Calculated properties

Calculations on the band of the scissor of CH2 bonded to C and N (mixed with the antisymmetric deformation of CH3 bonded to N; the higher in wavenumber of 2 such; one mode per cell) at the reacting site before the step O-H* + O-Hf(NEtMe)3* → (O)2Hf(NEtMe)2* + HNEtMe (earlier: Hf(NEtMe)4 binds at O-H and loses NEtMe as HNEtMe) on a-SiO<sub>2</sub> (4.1 OH/nm²) (slab model with a cell area of 1.5 nm²) with DFT (PBEsol) (remark: not checked against measurements; one small patch, and a learned potential made the glass) yield an I<sub>IR</sub> per cell (E ⊥ surface) of 0.9 km/mol.

With rev-vdW-DF2, we obtain for the band of the bend of OH bonded to two Al (the highest in wavenumber of 3 such; one mode per cell) at the reacting site after the step O-H* + Hf(OMe)4 → O-Hf(OMe)3* + MeOH on hydroxylated (0001) surface of α-Al<sub>2</sub>O<sub>3</sub> at a bridging OH coverage of 15.3 nm⁻² (slab model with a cell area of 1.4 nm²) (remark: not checked against measurements; the product may have lower forms) an I<sub>IR</sub> per cell (E ⊥ surface) of 1.5 km/mol.

Calculations on the band of the rock of PH2 bonded to Si (one mode per cell) at the reacting site after the step PH3(g) → PH2* + H* (at the two atoms of one dimer (bare Si and bare Ge)) on clean Si(001)-2×1 (2.4 nm² cell) with DFT (PBEsol) (remark: not checked against measurements; the product may have lower forms; rough, from few k-points) yield a sum of the two in-plane components of the infrared intensity per cell of 62 km/mol.

With DFT (PBEsol), we obtain for the band of the rock of CH2 bonded to C and N (mixed with the rock of CH3 bonded to C; 3 modes per cell) at the reacting site after the step Hf(NEtMe)4 → Hf(NEtMe)3* + NEtMe* on clean (0001) surface of the β polymorph of Si<sub>3</sub>N<sub>4</sub> (slab model with a cell area of 1.5 nm²) (remark: not checked against measurements; the product may have lower forms; rough, from few k-points) a sum of the two in-plane components of the infrared intensity per cell of 36 km/mol.

Calculations on the band of the skeletal bend at Hf bonded to three Cl and two O (mixed with the antisymmetric Hf-O stretch of O bonded to four Hf; antisymmetric Hf-O stretch of O bonded to three Hf; the lower in wavenumber of 2 such; one mode per cell) at the reacting site after the step HfCl4 → HfCl3* + Cl* on pristine m-HfO<sub>2</sub>(-111) surface (slab model with a cell area of 1.3 nm²) with rev-vdW-DF2 (remark: not checked against measurements; the product may have lower forms; less sure, as it couples to atoms that were held) yield an I<sub>IR</sub> per cell (E ⊥ surface) of 0.7 km/mol.

With rev-vdW-DF2, we obtain for the band of the scissor of SiH2 bonded to two Ge (2 modes per cell) at the reacting site before the step H* + H* → H2(g) (with both atoms from the first of two neighbouring top atoms that aren't dimerised (SiH-H and SiH-H); each site atom also has an outer H) on H-covered Ge(001)-2×1, with its top layer of Si (2.6 nm² cell) (remark: not checked against measurements) an I<sub>IR</sub> per cell (E ⊥ surface) of 26 km/mol.

Calculations on the band of the Al-N stretch of NH2 bonded to Al (mixed with the motion of the slab's own bonds; 2 modes per cell) at the reacting site before the step N-H* + Hf(NEtMe)4 → N-Hf(NEtMe)3* + HNEtMe on (10-10) face of AlN whose topmost Al atoms each carry one NH<sub>2</sub> and whose topmost N atoms each carry one H (slab model with a cell area of 0.9 nm²) with rev-vdW-DF2 (remark: not checked against measurements) yield an I<sub>IR</sub> per cell (E ⊥ surface) of 1.3 km/mol.

Calculations on the band of the antisymmetric Ga-F stretch of F bonded to two Ga (mixed with the skeletal bend at Ga bonded to two F and three O; 4 modes per cell) on fluorinated β-Ga2O3(010), with 2.9 terminal F and 8.7 bridging F per nm² (1.4 nm² cell) with r²SCAN+rVV10 (remark: not checked against measurements; noisy force constants) yield an I<sub>IR</sub> per cell (E ⊥ surface) of 63 km/mol.